Computed values

According to r2SCAN meta-GGA, Ca2Al2SiO7(001) surface [P21] (O-terminated, with CaSiO beneath) has an ESS − EV (filled surface states) of 0.73 eV and an isotropic surface stress f (tensile positive) of -1.3 N/m. At the r²SCAN with HSE06 band edges level, substitutional Br on the Se site (BrSe) in CuAuSe4 [P21/m] (Wyckoff site 2e at 0.65, 0.25, 0.07, growth conditions giving the lowest defect formation energy) (remark: further charges may be stable) shows a formation energy ΔEf with the Fermi level at the center of the bandgap of 1.26 eV. According to HSE06 hybrid DFT, a N interstitial defect paired with substitutional P on the Si site (N_i–P_Si) in 4H-SiC has a μ_spin(q = +2) of 0 Bohr magnetons, a μ_spin(q = +1) of 1 Bohr magnetons and a μ_spin(q = 0) of 0 Bohr magnetons. At the r2SCAN meta-GGA level, CsN3O4(110) surface [Pca21] (Cs-terminated, with O and Cs beneath, from the bulk band edges) shows an EA of 2.88 eV.